Calculated properties

Q: What does RPBE//r2SCAN+rVV10 give for the reaction N(surface) + 3 HCl(g) → 3 Cl(surface) + NH3(g) on initially bare TiN(100), after replacing 5.6 N per nm² by 3 Cl each (0.71 nm² cell) (remark: not checked against measurements; a rebuilt layer, which a real surface needn't reach)?
A: The integral reaction energy at this coverage, averaged from zero coverage is -1.08 eV and the average reaction energy from 2.8 per nm² to this coverage is -0.23 eV.